DFT results

[r2SCAN meta-GGA] As2 Be2 Sr1 (I4/mmm): formation energy = -0.74 eV per atom
[r2SCAN meta-GGA] O9 Sm2 Ti3 (P-3c1): formation energy = -3.51 eV per atom